DFT-r2SCAN run on Cs2IrCl3I3 in R3m finished: magnetization M = 0.11 μB per atom
DFT-PBE run on Nd2Zn3Tl3 in Pmmm finished: magnetization M = 0.94 μB per atom
DFT-r2SCAN run on CuGaSn2O6 in Pmm2, in the CuInSn2O6 lattice finished: magnetization M = 0.03 μB per atom
DFT-PBE run on NaEuZn2 in P4/mmm, at 2 GPa finished: magnetization M = 0.00 μB per atom
DFT-PBE run on Mn2SeSO8 in Amm2 finished: magnetization M = 0.83 μB per atom
DFT (LDA) run on VSn2S6, two-dimensional crystal finished: magnetization M = 0.09 μB per atom
DFT-PBE run on Pb2RuNbO6 in P4/mmm, on the lattice of Ba2RuNbO6 finished: magnetization M = 0.11 μB per atom
DFT-PBE run on CoRu in Cmme, on the lattice of CoFe finished: magnetization M = 0.91 μB per atom
DFT-PBEsol run on Mn2CoNi in Pmmm, +0.75% equibiaxial strain in (100) finished: magnetization M = 0.16 μB per atom
DFT-PBEsol run on MnCdTe2 in R3m, alternating spin-up and spin-down (10-11) planes finished: magnetization M = 0.00 μB per atom
vdW-DF2 run on FeCo2 in R3m, +1.5% equibiaxial strain in (10-10) finished: magnetization M = 1.93 μB per atom
DFT-PBEsol run on VNbO4 in Cmmm, ε_[100] = -3.6%, uniaxial finished: magnetization M = 0.31 μB per atom
PBE+D3(BJ) run on AlVAs2I2 in Cm, -4.5% strain along [010], no Poisson relaxation finished: magnetization M = 0.14 μB per atom
DFT-r2SCAN run on MgEu in Pm-3m finished: magnetization M = 3.62 μB per atom
DFT-PBEsol run on Ag2CoSnS4 in Fmm2 finished: magnetization M = 0.00 μB per atom
PBE+U run on Ba3SrNi2O6 in Cc finished: magnetization M = 0.00 μB per atom
DFT-PBEsol run on TiCoBi in F-43m, on the lattice of ZrCoBi finished: magnetization M = 0.00 μB per atom
DFT-PBE run on FeNiO2 in P4/mmm finished: magnetization M = 1.50 μB per atom
DFT-PBE run on MgNiO2 in P3m1, in the FeNiO2 lattice (remark: doubtful) finished: magnetization M = 0.50 μB per atom
DFT (LDA) run on Cu6FeGeS8 in F-43m finished: magnetization M = 0.14 μB per atom
HSEsol run on Ba4FeNiO8 in Pc, +2.25% equibiaxial strain in (001) finished: magnetization M = 0.43 μB per atom
DFT-PBE run on BaVO2S in Pmm2, ε_[010] = +0.75%, uniaxial finished: magnetization M = 0.19 μB per atom
DFT-r2SCAN run on KBe3NiF9 in P-6c2 finished: magnetization M = 0.14 μB per atom
DFT-r2SCAN run on tetragonal dimanganese antimonide, ε_[001] = +1.5%, uniaxial finished: magnetization M = 0.00 μB per atom; vs experiment: unstrained Mn2Sb (Cu2Sb (C38) type, P4/nmm): saturation moment per atom 0.624 μB (extrapolated to 0 K, magnetization)